Calculated properties

At the DFT-r2SCAN level, an O atom (bonded to 1 In and 2 Ga; 2.74 Å from the defect) at an O vacancy holding one H (charge -1; as H on metal; the missing O was bonded to 1 In and 2 Ga; nearest metals Ga at 1.8 Å, In at 2.0 Å, Ga at 2.7 Å, Ga at 3.0 Å and Ga at 3.5 Å) in amorphous ternary oxide containing indium and gallium in a mole ratio of 3 to 1 (remark: not checked against measurements; a learned potential made the glass; it may ionize in a larger cell; metals trap two of the electrons, and in HSE06 such forms are almost never as stable as charge +1; without the cell's charged background, about 0.2 eV higher per unit of positive charge; with the core hole its sign may differ) shows an initial-state O 1s core-level shift (CLS) from the mean O binding energy in the defect-free film of 0.13 eV and an initial-state contribution to the O 1s binding energy shift, referenced to the same atom with no defect present of 0.00 eV.